Simulation summary

## m-zirconia, F_{i}–Ga_{Zr}, charge -1, spin 1/2, about C1 symmetry, nucleus: Zr with 8 O at 2.05 to 2.36 Å, 2.22 Å from the atom with the most spin
r2SCAN on HSE06 geometries results
remark: this charge is never the stable one; the isotropic part is numerically unsure by about 3 MHz; the isotropic part lacks core polarization; in a test radical the isotropic part was over 25% off the all-electron value
isotropic component of the ⁹¹Zr hyperfine tensor: 12.3 MHz

## ordered Hf0.5Zr0.5O2 in #7, W_{Hf}–Al_{Hf}, polar orthorhombic phase, Hf and Zr in alternate (001) planes, charge 0, spin 1/2, about C1 symmetry, nucleus: Zr with 7 O at 2.01 to 2.35 Å, 3.46 Å from the atom with the most spin
DD-PBE0 on HSE06 geometries results
remark: hardly checked against measurements for such a metal; the isotropic part is numerically unsure by about 3 MHz; the isotropic part lacks core polarization
isotropic component of the ⁹¹Zr hyperfine tensor: -11.2 MHz